Ti4TaCrGe4 in P3m1 by GAM → net magnetization 0.31 μB per atom
MoCo2Al in Fm-3m by PBEsol+SOC → net magnetization 0.61 μB per atom
ZrV2O6 in Cm, moments aligned in the same direction by DFT (PBEsol) → net magnetization 0.22 μB per atom
SrAgFeF6 in P-31c by PBE+U → net magnetization 0.56 μB per atom
CsCoZrF7 in Cmcm by r2SCAN meta-GGA → net magnetization 0.30 μB per atom
1T-VTe2 in P-3m1, +3% biaxial strain in the (0001) plane by LDA+SOC → net magnetization 0.27 μB per atom
NiOBr in Pmmn, on the lattice of TiOBr by r²SCAN+rVV10 → net magnetization 0.33 μB per atom
Mn3FeZn2Al2 in Fmmm by AM05 → net magnetization 1.21 μB per atom